Q: What does r2SCAN meta-GGA give for Cs4EuMg3F12 (space group R-3m, #166)?
A: The principal component of the electric field gradient at the europium site is 2.85 ×10²¹ V/m², the europium electric field gradient (EFG) asymmetry parameter is 0.00, the magnitude of the Eu quadrupole coupling constant is 62.1 MHz and the frequency of the uppermost Eu NQR line is 18.6 MHz.

Q: What does r2SCAN meta-GGA give for Ca5Cu2Sn5 (space group Immm)?
A: The principal component of the electric field gradient at the copper site is -1.27 ×10²¹ V/m², the copper electric field gradient (EFG) asymmetry parameter is 0.14, the magnitude of the Cu quadrupole coupling constant is 6.73 MHz and the frequency of the uppermost Cu NQR line is 3.38 MHz.

Q: What does r2SCAN meta-GGA give for Zn4ZrTiO8 (space group C2/m, #12)?
A: The conduction-band effective mass along b is 0.85 m₀, the electron mass 8° off the [10−1] direction is 1.2 m₀ and the electron mass 27° off the [101] direction is 1.9 m₀.

Task: estimate the r²SCAN+U result for FrFePO4·6H2O (space group Imm2, #44).
Answer: modulus of the Fe atomic spin moment with SO coupling 3.51 μ_B and total spin moment (SOC included) 4.00 μB per formula unit

Q: What does r²SCAN shifted to the HSE06 gap give for SrCu2Se2 (space group Fddd, #70)?
A: The calculated E_onset − Eg is 0.22 eV, the direct-transition absorption onset at α = 10 × 10⁴ cm⁻¹ is 2.74 eV, the α_dir(589 nm) is 3.7 per μm and the photovoltaic efficiency limit of a 0.5 μm film from direct optical transitions is 26.3 %.

Task: estimate the r²SCAN+U result for KNiAl2(PO4)3·2H2O (space group C2/c).
Answer: elastic constant C46 2.4 GPa

Task: estimate the r²SCAN+rVV10 result for C12H12Cu2O4S4 (space group P21/c).
Answer: CBM effective mass 4.40 m₀

Q: What does r²SCAN+rVV10 give for Rb2PaNp2Se6 (space group C2/m, #12)?
A: The electron effective mass m* along a direction tilted 2° from the reciprocal axis a* is 1.7 m₀, the conduction-band effective mass along b is 4.0 m₀ and the electron effective mass me* at 2° from c is 4.1 m₀.